{"compound": "orthorhombic ZrPtNiCu", "space_group": "Pmmm", "method": "PBEsol", "Poisson's ratio (Hill average)": 0.380, "longitudinal speed of sound in a polycrystal [km/s]": 4.642, "transverse speed of sound in a polycrystal [km/s]": 2.039, "elastic Debye temperature [K]": 282.2}
{"compound": "rhombohedral Co₄P₄SeS₃", "space_group": "R3", "method": "optPBE-vdW", "volume [Å³/atom]": 13.9}
{"compound": "monoclinic LiHgCl₃", "space_group": "C2/m", "method": "mTASK", "electron effective mass [m_e]": 0.84}
{"compound": "CdZnO2", "space_group": "I-42d", "method": "OFR2", "theoretical band gap [eV]": 0.00}
{"compound": "monoclinic SOI₂", "space_group": "P2₁/m", "system": "fixed SOBr₂ cell", "method": "HSE06+D3(BJ)", "remark": "without LO-TO splitting", "highest zone-center phonon [cm-1]": 1204}
{"compound": "trigonal ScYN₂", "space_group": "P3̄m1", "method": "AK13", "electron effective mass [m_e]": 0.30}
{"compound": "rhombohedral RbAlC₂O₆", "space_group": "R3̄", "system": "fixed KAlC₂O₆ cell", "method": "WC", "theoretical smallest direct gap [eV]": 4.685}
{"compound": "monoclinic InGa₂Te₂Se", "space_group": "Cm", "method": "r2SCAN+rVV10", "formation energy [eV/atom]": -0.47}
{"compound": "cubic Re₃Sn", "space_group": "Pm3̄n", "method": "LDA", "density of states within about 0.2 eV of the Fermi level [states/eV per atom]": 1.008}
{"compound": "WMoSi2C4", "space_group": "P3m1", "system": "-1% uniaxial strain along [0001]", "method": "PBEsol", "lowest optical phonon at the zone centre (negative if imaginary) [cm⁻¹]": 75.72}
{"compound": "rhombohedral KFePb₂O₆", "space_group": "R3", "method": "r2SCAN", "remark": "not the ground state", "largest spin moment on one atom [μB]": 2.404}
{"compound": "tetragonal NiCo₂Pt", "space_group": "P4/mmm", "method": "HISS", "density of states within about 0.2 eV of the Fermi level [states/eV per atom]": 0.263, "spin polarisation near the Fermi level [%]": -46.46, "shear modulus (Hill average) [GPa]": 64.22, "Young's modulus (Hill average) [GPa]": 169.1, "elastic constant C11 [GPa]": 186.6, "elastic constant C12 [GPa]": 134.3}
{"compound": "Cs2SCl4IBr", "space_group": "I4mm", "method": "r2SCAN", "volume [Å³/atom]": 33.1}
{"compound": "triclinic CsYIn₂I₂Br₄", "space_group": "P1", "method": "r2SCAN", "mean electronic relative permittivity": 3.971, "long-wavelength refractive index (mean over directions)": 1.993}
{"compound": "rhombohedral silver tantalate (AgTaO₃)", "space_group": "R3̄", "method": "HSE06", "theoretical band gap [eV]": 3.94}
{"compound": "cubic platinum diselenide (PtSe₂)", "space_group": "Fd3̄m", "observed": "PtSe2 (P-3m1): thermal conductivity = 38.9 W/(m K) (in the basal plane, 42 nm thick flake, from Eg mode, optothermal Raman)", "method": "PBEsol", "remark": "doubtful", "mean lattice thermal conductivity at 300 K [W/(m K)]": 27.80, "mean lattice thermal conductivity at 300 K with a single isotope of each element [W/(m K)]": 28.59}